Simulation summary

Crystal & Space group & Theory & Formation energy per atom [eV per atom] \\
\hline
tetragonal RbInTe$_2$ & I4/mcm & rev-vdW-DF2 & -0.7 \\
PbMnO3 & P63/mmc & r²SCAN+U & -1.6 \\
orthorhombic Li$_3$AlP$_2$ & Cmce & r2SCAN & -0.9 \\
cubic NiIrSi & F$\bar{4}$3m & r2SCAN & -0.6 \\